Zr2Nb3Re (02-21) (R-3m, rhombohedral) by DFT (r2SCAN) -> work function φ 3.88 eV
La2InN (Cmcm, orthorhombic), neutral In vacancy, In-rich growth conditions by DFT (r2SCAN) -> formation enthalpy 1.84 eV